SOGGA gives the (11-20) surface of Ga4NP2Sb in P3m1 (9.5 Å film) (remark: doubtful: it includes the strain energy of another functional's geometry) a surface energy of 0.13 J/m2.